a collision-limit estimate on r²SCAN-D4//PBE0-D3(BJ) predicts that the gas-phase reaction ZrCl4(NH2Me) → ZrCl4 + MeNH2 (remark: not checked against measurements) has an upper bound on log10(k∞/s⁻¹) at 200 °C of 6.6, an upper bound on log10(k∞/s⁻¹) at 300 °C of 8.5 and an upper bound on log10(k∞/s⁻¹) at 400 °C of 9.8.
a collision-limit estimate on PBE0-D3(BJ) predicts that the gas-phase reaction GeCl2(NMe2)2 → GeCl2(NMe2) + NMe2 (remark: not checked against measurements) has an upper bound on log10(k∞/s⁻¹) at 200 °C of -9.8, an upper bound on log10(k∞/s⁻¹) at 300 °C of -4.5 and an upper bound on log10(k∞/s⁻¹) at 400 °C of -0.8.
a collision-limit estimate on r²SCAN-D4//PBE0-D3(BJ) predicts that the gas-phase reaction Ru(acac)2(CO)2 → Ru(acac)2(CO) + CO (acac: acetylacetonato) (remark: not checked against measurements) has an upper bound on log10(k∞/s⁻¹) at 200 °C of -3.8, an upper bound on log10(k∞/s⁻¹) at 300 °C of 0.0 and an upper bound on log10(k∞/s⁻¹) at 400 °C of 2.7.
a collision-limit estimate on r²SCAN-D4//PBE0-D3(BJ) predicts that the gas-phase reaction TeH(NEt2) → TeH + NEt2 (remark: not checked against measurements; spin-orbit coupling is treated only roughly) has an upper bound on log10(k∞/s⁻¹) at 200 °C of 2.4, an upper bound on log10(k∞/s⁻¹) at 300 °C of 5.1 and an upper bound on log10(k∞/s⁻¹) at 400 °C of 6.9.
a collision-limit estimate on PBE0-D3(BJ) gives the gas-phase reaction AlF(OH)2 → AlF(OH) + OH (remark: not checked against measurements) an upper bound on log10(k∞/s⁻¹) at 200 °C of -38.3, an upper bound on log10(k∞/s⁻¹) at 300 °C of -28.5 and an upper bound on log10(k∞/s⁻¹) at 400 °C of -21.6.
a collision-limit estimate on PBE0-D3(BJ) gives the gas-phase reaction Sn(NH2)(NMe2)3 → Sn(NMe2)3 + NH2 (remark: not checked against measurements) an upper bound on log10(k∞/s⁻¹) at 200 °C of -11.8, an upper bound on log10(k∞/s⁻¹) at 300 °C of -6.6 and an upper bound on log10(k∞/s⁻¹) at 400 °C of -2.9.
a collision-limit estimate on ωB97M(2)//PBE0-D3(BJ) gives the gas-phase reaction [Mg(SiMe3)2]2 → 2 Mg(SiMe3)2 (remark: not checked against measurements) an upper bound on log10(k∞/s⁻¹) at 200 °C of 12.3.
a collision-limit estimate on PBE0-D3(BJ) gives the gas-phase reaction ZnEt2(NMe3) → ZnEt2 + NMe3 (remark: not checked against measurements; at the collision or kT/h limit) an upper bound on log10(k∞/s⁻¹) at 200 °C of 13.0.